Simulation summary

Compound  Space group  System  Theory  Remark  Result  experiment
Cu4Sn3Bi  Pmm2  -  LAK  -  density of states within about 0.4 eV of the Fermi energy 0.352 states/eV per atom  -
Sn4PtS10  P-3m1  neutral S vacancy (site 4 of 5), 45-atom cell, from the pure elements  r²SCAN  doubtful: it includes the strain energy of another functional's geometry  energy of formation 1.74 eV  -
orthorhombic CaPdSn₂  Cmcm, #63  -  r²SCAN  -  density of states within about 0.4 eV of the Fermi energy 0.331 states/eV per atom  -
rhombohedral NPdTi₂  R3̄m, #166  neutral Pd vacancy, calculated in a cell of 28 atoms  GGA-PBEsol  doubtful: the average over energy may be far from the value at the Fermi level itself, and can even change the other way  density of states within about 0.4 eV of the Fermi energy 0.700 states/eV per atom  -
trigonal Al₂C₂Ta₃Zr  P3m1, #156  -  GGA-PBEsol  -  enthalpy of formation -0.62 eV per atom  -
NbSn2PtTe4Se4  P2/m  -  rev-vdW-DF2  -  average volume per atom 27.0 A^3/atom  -
Pb5S3Te2  R-3m  (010) surface, 8.7 Å film  GGA-PBEsol  -  surface energy γ 0.32 J m⁻²  -
orthorhombic CsH₄Pd₂Rb₃  Amm2, #38  -  r²SCAN  -  harmonic average of the effective mass of holes over crystal directions 2.284 m0; isotropic shear modulus μ (Hill approximation) 7.22 GPa; Young's modulus E in the Hill approximation 18.77 GPa; energy of mixing ΔE_mix (reference states: Cs₂PdH₂ and Rb₂PdH₂, both in space group I4/mmm) 5.515 meV/atom; Poisson's ratio νH in the Hill approximation 0.300; vL (polycrystal) 2.487 km s⁻¹  -
tetragonal CaIr₃Ti₂(101) slab  P4/mmm, #123  thickness t = 8.7 Å  mBEEF  -  WF 3.67 eV  -
Fe2Co2Pt  R3m  neutral Pt-on-Fe antisite (next to 6 Co and 6 Fe), 35-atom cell  GGA-PBEsol  -  density of states within about 0.4 eV of the Fermi energy 1.100 states/eV per atom; spin polarization near EF -45.16 %; net spin magnetization integrated over the cell 59.7 Bohr magnetons; maximum site-projected spin moment 2.728 Bohr magnetons  -
ZrGe  Cmcm  -  r²SCAN+SOC  -  density of states within about 0.2 eV of the Fermi energy 0.332 states/eV per atom; mean Fermi velocity ⟨vF⟩ 4.001 10⁵ m/s  -
monoclinic C₃Mo₂Ta₂(001) slab  C2/m, #12  thickness t = 5.2 Å  r²SCAN+SOC  -  surface energy γ 2.31 J m⁻²  -
tetragonal Al₃Cu₂Fe₄Ga₃  I4/mmm, #139  -  GGA-PBEsol  -  average volume per atom 12.1 A^3/atom  -
tetragonal Ca₂CuP₃Pt₇  I4̄m2, #119  neutral Ca vacancy, calculated in a cell of 26 atoms  HSE  -  density of states within about 0.4 eV of the Fermi energy 0.353 states/eV per atom  -
ZrSe2  P63mc  sheet, 1 layer  HSE06+D3  -  mean nearest-neighbour distance 2.687 Å; thickness t measured between outermost atomic centres 3.131 Å; unit-cell edge length a 3.782 Å  -
trigonal MgPb₂Se₃  P3̄m1, #164  substitutional Cl on the Se site (site 3 of 4), 1/18 substitution  r²SCAN  -  unit-cell edge length a 4.141 Å; length of lattice vector c 21.36 Å; average bond length at the dopant site (6 nearest neighbors) 3.152 Å; atomic volume change ΔΩ/Ω0 -0.085 %  -
tetragonal MgSe₃Zn₂(100) slab  I4̄m2, #119  thickness t = 4.0 Å  PET-OMat-S (machine-learned potential)  -  surface energy γ 0.28 J m⁻²  -
orthorhombic CdTe(010) slab  Pbca, #61  thickness t = 18.4 Å  rVV10  -  calculated energy gap 1.04 eV  bulk CdTe (phase not stated): band gap = 1.5 eV (rounded value)
K2PtTe2  Immm  -  r²SCAN  -  harmonic average of the effective mass of holes over crystal directions 1.376 m0  -
cubic Ga₂LaSc  Fm3̄m, #225  neutral Sc-on-La antisite, calculated in a cell of 32 atoms  HSE12  -  density of states within about 0.4 eV of the Fermi energy 0.394 states/eV per atom  -
AsSn  -  substitutional P on the As site in a sheet, 1/18 substitution  r²SCAN  -  substitution energy 0.19 eV  -
SrMgPd  -  (100) film, about 8 Å thick, with Si for the outermost Pd  GGA-PBEsol  -  mean nearest-neighbour distance 2.810 Å; thickness t measured between outermost atomic centres 6.468 Å; distance from a substituted site to the nearest host atom in the film 2.576 Å  -
tetragonal CuIr₂O₆  P4₂/mnm, #136  substitutional F on the O site (site 1 of 2), 1/24 substitution  GGA-PBEsol  -  substitution energy -0.47 eV  -
Mg2AgInS4  Cm  (010) surface, 6.1 Å film  r²SCAN  -  surface energy γ 0.57 J m⁻²  -
orthorhombic Cd₅S₃Te₂  Imm2, #44  -  MS-B86bl  -  harmonic average of the effective mass of holes over crystal directions 0.437 m0  -
rhombohedral LaSeTeTl(112̄0) slab  R3m, #160  thickness t = 4.5 Å  HSE12s+SOC  doubtful: it includes the strain energy of another functional's geometry  surface energy γ 0.38 J m⁻²  -
tetragonal GaRu₃Ti₂(110) slab  P4/mmm, #123  thickness t = 8.6 Å  r²SCAN+SOC  -  density of states within about 0.2 eV of the Fermi energy 0.672 states/eV per atom  -
orthorhombic PbPd₂  Pnma, #62  -  PET-MAD-S 1.6 (machine-learned potential)  -  enthalpy of formation -0.28 eV per atom  -
rhombohedral GaInMn₂O₆  R3, #146  -  HSE  -  calculated energy separation between the highest filled and lowest empty states 1.416 eV; maximum site-projected spin moment 4.255 Bohr magnetons  -
trigonal HfN₂Sn₂Zr₃  P3m1, #156  -  TPSS  doubtful  density of states within about 0.4 eV of the Fermi energy 0.474 states/eV per atom  -
hexagonal As₂Ca₃P  P6̄2m, #189  neutral P vacancy, calculated in a cell of 36 atoms  HSE  doubtful: a missing or small moment may come from starting with too little spin, or none  calculated largest gap near EF 0.397 eV; calculated energy separation between the highest filled and lowest empty states 0.000 eV  -
tetragonal Hf₄Ru₅Sn(101) slab  P4/mmm, #123  thickness t = 9.5 Å  LDA  -  WF 3.47 eV  -